DFT results

| Crystal | Symmetry | System | Theory | Remark | Result |
|---|---|---|---|---|---|
| Ga2S3 (11-20) | R-3, rhombohedral | 6.2 Å film | r2SCAN meta-GGA | doubtful: the cells may differ in a second way, such as a distortion that only some of them made, so their differences needn't come from the stated change | mean distance to the nearest neighbour 2.237 Å; distance between the film's outermost nuclei 6.454 Å; shortest distance between two atoms 2.171 Å |
| CdAlInO4 | Imma, orthorhombic | - | MACE-MPA-0 (machine-learned potential) | - | formation energy -2.1 eV/atom |
| Zr2TaNbN4 | Pmm2, orthorhombic | niobium-site lead, 1 in 4 | DFT (PBEsol) | - | density of states within about 0.4 eV of the Fermi level 0.341 states/eV per atom |
| C54 TiGe2 (0 1 0) | - | 10.7 Å film | MACE-MPA-0 (machine-learned potential) | - | surface energy 1.4 J/m2 |